DFT results

crystal; case; theory; remark; result
pseudomorphic Cu on Pt(100); 1 monolayer; r2SCAN+rVV10; -; "workfunction 4.45 eV; shortest adlayer–Pt(substrate) interatomic distance, first adlayer 2.56 Å; net Bader charge per atom of the first layer 0.24 e; abs(ms) per atom in the topmost layer, Hirshfeld partitioning 0.01 μ_B; surface-layer d-band centre with respect to the Fermi level -1.92 eV"
Pca2_1 ZrO2 (001) slab in vacuum (4 cation layers); polar axis c, with 2 H2O taken up on each face and 1 × (H⁺ taken off on the positive face and H⁺ added on the negative face) per 27 Å² cell; r2SCAN+rVV10; not checked against measurements; "surface energy γ (mean of both faces, relative to the crystal and free H2O at 0 K) -0.20 J/m²; E − E_ref (ref.: bulk monoclinic P21/c with isolated H2O at 0 K) -46.7 meV per cation; ΔE_bulk of the parent phase relative to the m-phase (P21/c) 34.8 meV per cation"